Simulation summary

LiCd2GaO4 (I-42m), cell parameters taken from LiZn2GaO4 by HSE06 -> computed band gap 2.59 eV
MgCd2S3 (I-4m2) by DD-r2SCANH -> computed band gap 3.30 eV